{"formula": "Y3IrAl3SnGe", "sg": "P-6", "case": "+1.5% uniaxial strain along [11-20]", "xc": "MACE-MPA-0 (machine-learned potential)", "volume [Å³/atom]": 21.1}
{"formula": "PtAgF6", "sg": "R-3", "case": "+2% uniaxial strain along [1-100]", "xc": "DFT-PBEsol", "volume [Å³/atom]": 13.8}
{"formula": "La2Ti2O7", "sg": "C2/m", "xc": "DFT-PBEsol", "computed min. direct gap [eV]": 4.048, "measured": "La2Ti2O7 (monoclinic perovskite, P21): band gap 3.8 eV"}
{"formula": "In5N4P", "sg": "R3m", "xc": "MACE-MPA-0 (machine-learned potential)", "formation energy from the elements [eV per atom]": 0.08}